Calculated properties

Crystal	Symmetry	Case	Functional	Remark	Electron effective mass [mₑ]
Al3InN4	#8	-0.5% [001] uniaxial strain	DFT-PBEsol	-	0.24
Ti2PbSrO6	#123	+1.5% biaxial strain in (001), no Poisson relaxation	DFT-PBE	doubtful: the result may have an error that comes from the set-up or the analysis	0.67